| formula | system | theory | remark | result |
|---|---|---|---|---|
| amorphous SiBCN (hydrogen content 8 at.%, cell composition Si₂₈B₂₄N₅₄C₈H₁₀) | reaction Si-C + H2 → Si-H + H-C of one molecule with one Si-C bond, at the bond with the lowest transition state found | PBE0-D3(BJ) on r²SCAN+rVV10 geometries | barely checked against measurements; the glass is a bond-switching model; this glass's gap and easiest reactions may be those of defects; probably about 0.2 eV too low, to judge by coupled cluster on molecules; the attacked bond doesn't fully break | activation barrier (from the molecule's lowest state beside the bond) 0.95 eV |
| H-terminated AlN(0001) | reaction Al(CH3)3(g) + H* → Al(CH3)2* + CH4(g) (exchange with a surface group; the molecule's C atom bonds to the surface group's H atom, and the rest of the molecule stays on the surface) at a surface Al atom, H on three top atoms in four, 1.00 nm² cell | r²SCAN+rVV10 | not checked against measurements; other bonds change too | activation barrier (from the start of the path) 1.97 eV; transition-state energy (relative to the separated reactants) -0.10 eV; reverse barrier (from the adsorbed products) 1.89 eV |
| amorphous Al₂SiO₅ network | reaction Si-O + H2O → Si-OH + H-O of one molecule with one Si-O bond, at one 1.61 Å bond picked as typical, with the attacked Si bonded to 4 O, and the leaving O to 2 Si at an angle of 144° to the bond | r²SCAN+rVV10 | barely checked against measurements; a learned potential made the glass; other bonds change too; probably about 0.2 eV too low, to judge by coupled cluster on molecules; the search is unsure in glasses with a metal; the highest of 2 saddles; includes the molecule's move from another atom, where it may react more easily; a higher saddle may lie on the way | activation barrier (from the molecule's lowest state beside the bond) 2.64 eV |
| amorphous SiO₂ surface bearing 4.1 OH groups per nm² | reaction tBuCOOH → O2CtBu* + H* (by O-H scission, opening one of the surface's Si-O bonds; tBuCOOH = pivalic acid), 1.45 nm² cell | optB88-vdW//r²SCAN+rVV10 | r2SCAN+rVV10 missed its lab check on barriers; one patch of a glass that a learned potential made; the slab has a lower form | activation barrier (from the adsorbed state) 1.46 eV; transition-state energy (relative to the separated reactants) -0.02 eV |
| Ti(0001) with a terrace I coverage of 0.8 nm⁻² | etch step *TiI + *I → TiI2(g) (the Ti is an adatom, and takes I from the terrace), 1.19 nm² cell | r²SCAN+rVV10 | not checked against measurements; r2SCAN+rVV10's magnetism here may be an artefact; the saddle may be that of another motion | activation barrier 0.10 eV; reverse barrier (from the adsorbed products) 0.06 eV |
| otherwise H-passivated Si(001)-2×1 surface | reaction Ge2H5* → GeH* + GeH4(g) (elimination from an adsorbed fragment; the group's GeH3 leaves with one of its own H atoms) at the two atoms of one dimer (Ge-Ge2H5 and Ge-H), 2.36 nm² cell | rev-vdW-DF2//r²SCAN+rVV10 | not checked against measurements; the saddle covers only part of the step | activation barrier (from the start of the path) 1.36 eV; reverse barrier (from an intermediate) 0.18 eV; overall barrier (largest rise from any state to a later one, desorption included) 1.41 eV |
| Co native oxide surface model: wurtzite CoO(0001), 5.7 OH/nm², all bridging | reaction MoO2Cl2 → MoO2Cl* + Cl* at a full inhibitor layer of acetic acid (bound by AcOH + OH* → C2H3O2* + H2O; 5.7 per nm²), 1.40 nm² cell | optB88-vdW//r²SCAN+rVV10 | not checked against measurements; from a constrained structure, not a true saddle; its electronic state is in doubt; this method nearly closes the oxide's gap | activation barrier (from the adsorbed state) 1.41 eV |
| Re(0001) with a terrace Br coverage of 1.0 nm⁻² | etch step *ReBr + *Br → ReBr2(g) (the Re is an adatom, and takes Br from the terrace), 1.05 nm² cell | RPBE//r²SCAN+rVV10 | not checked against measurements; a higher saddle may lie on the way | activation barrier 0.92 eV; reverse barrier (from the adsorbed products) 0.58 eV |
| clean (111) surface of copper | reaction MoF6 → MoF5* + F*, 0.88 nm² cell | optB88-vdW//r²SCAN+rVV10 | r2SCAN+rVV10 missed its lab check on barriers | activation barrier (from the adsorbed state) 1.20 eV; transition-state energy (relative to the separated reactants) 0.16 eV |
| 2×2 adatom structure of clean Ge(111) | reaction SiHCl3(g) → SiHCl2* + Cl* (dissociative adsorption; SiHCl2 goes to the Ge adatom and Cl to the Ge rest atom) at an adatom and the nearest rest atom (bare Ge and bare Ge), 1.66 nm² cell | rev-vdW-DF2//r²SCAN+rVV10 | r2SCAN+rVV10 missed its lab check on barriers | activation barrier (from the adsorbed state) 1.19 eV; transition-state energy (relative to the separated reactants) 0.77 eV; reverse barrier 1.35 eV; overall barrier (largest rise from any state to a later one) 1.19 eV |
| clean (110) surface of tungsten | reaction Ru(acac)2(CO)2 → Ru(acac)(CO)2* + acac* (Ru(acac)2(CO)2 = bis(acetylacetonato)dicarbonylruthenium), 1.48 nm² cell | optB88-vdW//r²SCAN+rVV10 | r2SCAN+rVV10 missed its lab check on barriers; crowded by its periodic images; the adsorbed molecule has a nearly broken bond; the saddle covers only part of the step | activation barrier (from the adsorbed state) -0.02 eV |
| fluorinated bixbyite In2O3(111), with 10.1 F per nm² | etch step *InF4 + *O + HF(g) + HF(g) → *InF4-F + *O-H + HF(g) (HF splitting its H-F bond over InF4 and O, with a second HF as the proton's relay), 1.78 nm² cell | rev-vdW-DF2//r²SCAN+rVV10 | not checked against measurements; a barrierless path may exist; a higher saddle may lie on the way; other bonds change too; the saddle covers only a later part of the step; the saddle may be that of another motion; the surface has many forms, and lower ones may exist | activation barrier (from the adsorbed state) 0.58 eV; overall barrier (largest rise from any state to a later one, desorption included) 0.99 eV |
| hydrogen-terminated silicon (111) with one Si-H bond per top-layer atom | etch step (*Si)Si(OH)3 → *Si(OH) + Si(OH)2(g) (Si(OH)2 leaving), 1.15 nm² cell | HSE06-D3(BJ)//r²SCAN+rVV10 | r2SCAN+rVV10 missed its lab check on barriers; a lower path may exist; the products lie above the transition state; the saddle covers only part of the step | activation barrier 1.96 eV; overall barrier (largest rise from any state to a later one, desorption included) 2.36 eV |
| bare TiN(100) | reaction Ru(PhEt)(Et-chd) → Ru(PhEt)* + Et-chd* (Ru(PhEt)(Et-chd) = (1-ethyl-1,4-cyclohexadiene)(ethylbenzene)ruthenium) at a full inhibitor layer of aniline (bound by aniline → C6H6N* + ½ H2; 4.5 per nm²), less one molecule per cell,, 1.78 nm² cell | rev-vdW-DF2//r²SCAN+rVV10 | not checked against measurements; a higher saddle may lie on the way; from a constrained structure, not a true saddle; its electronic state is in doubt | activation barrier (from the adsorbed state) 2.72 eV |
| amorphous TiO₂ surface bearing 4.1 OH groups per nm² | reaction O-H* + MoO2Cl2 → O-MoO2Cl* + HCl, 1.46 nm² cell | HSE06-D3(BJ)//r²SCAN+rVV10 | r2SCAN+rVV10 missed its lab check on barriers; a higher saddle may lie on the way; one patch of a glass that a learned potential made | activation barrier (from the adsorbed state) 0.36 eV; transition-state energy (relative to the separated reactants) -1.06 eV |
| hydroxylated monoclinic ZrO2(-111), with 4.5 bridging OH per nm² | reaction O-H* + Mo(NtBu)2(NMe2)2 → O-Mo(NtBu)(NHtBu)(NMe2)2* (Mo(NtBu)2(NMe2)2 = bis(tert-butylimido)bis(dimethylamido)molybdenum), 1.33 nm² cell | optB88-vdW//r²SCAN+rVV10 | r2SCAN+rVV10 missed its lab check on barriers; includes a rearrangement of the surface | activation barrier (from the adsorbed state) 0.29 eV |
| Si₃N₄ (amorphous, surface NH₂: 4.3 nm⁻², surface NH: 4.3 nm⁻²) | etch step (*N)2SiF2 + HF(g) → (*N)SiF3 + *NH (HF breaking the Si-N back bond; once the site has reacted with 1 HF), at the Si that starts bonded to F at 1.59, F at 1.61, N at 1.73 and N at 1.75 Å, whose 1.73 Å bond breaks, 1.16 nm² cell | HSE06-D3(BJ)//r²SCAN+rVV10 | r2SCAN+rVV10 missed its lab check on barriers; its edge-sharing tetrahedra may be unusually reactive; one patch of a glass that a learned potential made; one site of one small amorphous model; the surface is metastable, as it has a lower form | activation barrier (from the adsorbed state) 1.31 eV; transition-state energy (relative to the separated reactants) 0.91 eV; reverse barrier 0.98 eV |
| amorphous Al₂O₃ surface bearing 7.2 OH groups per nm² | reaction O-H* + Mo(PhEt)2 → O-Mo(PhEt)(PhEt·H)* (Mo(PhEt)2 = bis(ethylbenzene)molybdenum) at a full inhibitor layer of aniline (bound by aniline + OH* → C6H6N* + H2O; 4.5 per nm²), 1.11 nm² cell | rev-vdW-DF2//r²SCAN+rVV10 | not checked against measurements; a structure isn't fully relaxed; a surface atom is drawn up, over an unknown barrier; crowded by its periodic images; from a constrained structure, not a true saddle; one patch of a glass that a learned potential made; the slab has a lower form | activation barrier (from the adsorbed state) 9.56 eV |
| GaN(101̄0) surface without adsorbates | reaction MoO2Cl2 → MoO2Cl* + Cl* (dissociative adsorption), 0.99 nm² cell | RPBE//r²SCAN+rVV10 | r2SCAN+rVV10 missed its lab check on barriers; a higher saddle may lie on the way; the saddle covers only a later part of the step; the saddle may be that of another motion | activation barrier (from the start of the path) 0.54 eV; transition-state energy (relative to the separated reactants) -1.40 eV; reverse barrier 0.32 eV |
| amorphous Ta₂O₅ surface bearing 4.7 OH groups per nm² | reaction O-H* + MoO2Cl2 → O-MoO2Cl* + HCl, 1.27 nm² cell | r²SCAN+rVV10 | this method missed its lab check on barriers; a higher saddle may lie on the way; a lower path may exist; a proton moves first, over the path's highest saddle; includes a surface proton's move; one patch of a glass that a learned potential made; other bonds change too; the slab has a lower form | activation barrier (from the adsorbed state) 0.52 eV |
| pristine C54-TiSi₂(001) | reaction Mo(NtBu)2(NMe2)2 → Mo(NtBu)(NMe2)2* + NtBu* (Mo(NtBu)2(NMe2)2 = bis(tert-butylimido)bis(dimethylamido)molybdenum), 1.57 nm² cell | RPBE//r²SCAN+rVV10 | r2SCAN+rVV10 missed its lab check on barriers; a lower path may exist; includes a rearrangement of the surface; other bonds change too; the adsorbed molecule has a nearly broken bond; the slab has a lower form | activation barrier (from the adsorbed state) -0.30 eV |
| hydrogen-covered (0001̄) face of 4H-SiC with bilayer-high surface steps | reaction H* + H* → H2(g) (recombinative desorption) at an atom of a step's edge and a top atom bonded to it (Si-H and C-H), 2.62 nm² cell | HSE06-D3(BJ)//r²SCAN+rVV10 | r2SCAN+rVV10 missed its lab check on barriers | activation barrier 3.45 eV; reverse barrier (from the adsorbed products) 0.53 eV |
| amorphous HfO₂ surface bearing 6.7 OH groups per nm² | reaction O-H* + SiH4 → O-SiH3* + H2, 1.19 nm² cell | rev-vdW-DF2//r²SCAN+rVV10 | r2SCAN+rVV10 missed its lab check on barriers; one patch of a glass that a learned potential made | activation barrier (from the adsorbed state) 0.86 eV; transition-state energy (relative to the separated reactants) 0.53 eV |
| amorphous Hf₂Si₂O₅N₂ network | reaction Hf-O + HF → Hf-F + H-O of one molecule with one Hf-O bond, at the bond with the lowest transition state found | r²SCAN+rVV10 | barely checked against measurements; a learned potential made the glass; probably about 0.2 eV too low, to judge by coupled cluster on molecules; the search is unsure in glasses with a metal; the molecule may have easier ways to react; the attacked bond doesn't fully break | activation barrier (from the molecule's lowest state beside the bond) 0.10 eV |